First-principles data

| Formula | Symmetry | System | Theory | Result |
|---|---|---|---|---|
| CuAuZnGeS4 | I-4 | - | r2SCAN | volume 19.8 Å³/atom |
| tetragonal Mn$_{2}$B (dimanganese boride) | I4/mcm | ε$_{biax}$ = -1% in the (100) plane | MACE-MPA-0 (machine-learned potential) | energy relative to the unstrained cell 2.739 meV/atom; mean in-plane stress, positive in tension -5.062 GPa |
| monoclinic Ag$_{2}$HgGeSSe$_{3}$ | Cm | ε$_{biax}$ = -0.5% in the (001) plane | PET-OMAD-S (machine-learned potential) | energy relative to the unstrained cell 0.162 meV/atom; mean in-plane stress, positive in tension -0.216 GPa |
| hexagonal Sc$_{3}$Zn$_{4}$Si$_{2}$ | P$\bar{6}$2m | - | PBEsol | density of states within about 0.2 eV of the Fermi level 0.358 states/eV per atom; shear modulus (Hill average) 77.96 GPa; Young's modulus (Hill average) 187.4 GPa; elastic constant C11 193.8 GPa; elastic constant C12 49.77 GPa; elastic constant C13 67.17 GPa |
| CaAg4P2 | Cmmm | at 10 GPa | PBEsol | volume 16.3 Å³/atom |
| rhombohedral Mg$_{2}$Co$_{3}$Ga | R$\bar{3}$m | ε$_{biax}$ = -1% in the (0001) plane | r2SCAN+rVV10 | density of states within about 0.2 eV of the Fermi level 0.325 states/eV per atom; spin polarisation near the Fermi level -24.69 %; largest spin moment on one atom 1.595 μB; energy relative to the unstrained cell 2.674 meV/atom; mean in-plane stress, positive in tension -3.120 GPa |
| tetragonal Ti$_{2}$VC$_{3}$ | P4/mmm | - | HSE06 | calculated band gap 0.00 eV |
| orthorhombic LaAuS$_{2}$ | Pmma | - | MACE-MPA-0 (machine-learned potential) | formation energy -1.34 eV/atom |